crystal  symmetry  system  theory  remark  result
Ca₃TaO₆  R3̄, #148  -  HSE  -  sizes of the largest moments within atomic spheres (O) 0.23 μB
Y₂Zr₃Ir₂  C2/m, #12  -  r²SCAN  -  field gradient Vzz (Ir) -26.0 ×10²¹ V/m²; field gradient's asymmetry (Ir) 0.68; quadrupole coupling size (Ir) 513 MHz; highest NQR line (Ir) 276 MHz
Ni₁₂Al₃Sn  P4/mmm, #123  -  r²SCAN with spin–orbit coupling  -  magnetic anisotropy constant 0.030 MJ/m³; magnetic anisotropy energy 0.0030 meV per magnetic atom
AgAlTeS  Cc, #9  -  r²SCAN+rVV10 and r²SCAN  -  hole polaron mass 0.56 m_e
Hf₄CoCu  P4/mmm, #123  -  r²SCAN with spin–orbit coupling  -  orbital moments (spins along c, Cu) 0.000 μB; orbital moments (spins along a, Cu) 0.002 μB
VFe₂AlB₄  Pmmm, #47  -  r²SCAN with spin–orbit coupling  -  magnetic anisotropy constant 0.18 MJ/m³; magnetic anisotropy energy 0.039 meV per magnetic atom
Ir(111) on a berlinite-type AlPO₄(101̄2) substrate  -  -  r²SCAN+rVV10 with HSE06 band edges  -  electron barrier 3.61 eV
TlAuSnS₃  P2₁/m, #11  -  r²SCAN+rVV10  -  field gradient Vzz (Au) -48.4 ×10²¹ V/m²; field gradient's asymmetry (Au) 0.03; quadrupole coupling size (Au) 640 MHz; highest NQR line (Au) 320 MHz
Au₄Zn₃  Im3̄m, #229  197Au Mössbauer parameters  r²SCAN  -  quadrupole splitting (Au) 0.79 mm/s; field gradient Vzz (Au) 7.47 ×10²¹ V/m²; field gradient's asymmetry (Au) 0.00
Bi2Ge2Te5  R3m  holes  r²SCAN with spin–orbit coupling  The undoped crystal's own electrons and holes change the coefficient by 10 μV/K or more up to 10¹⁹ per cm³ at 300 K, up to 10²⁰ at 600 K and up to 10²⁰ at 900 K, and the second set's often at heavier doping and lower temperature too. Those values, of which some even have their sign reversed, hang on the overlap, and on giving electrons and holes the same relaxation time. r2SCAN can close a real gap. HSE06 gives these bands no gap  Seebeck coefficient at 600 K (doping 1e+18 per cm³) -4 μV/K
CaFeB₄  Cmmm, #65  -  r²SCAN with spin–orbit coupling  -  orbital moments (spins along b, Fe) 0.014 μB
8H-SiC  -  neutral vacancy on the carbon sublattice (V_C), 2b position, (x, y, z) = (1/3, 2/3, 0.22), C-rich chemical potential  r²SCAN  -  defect formation energy 4.91 eV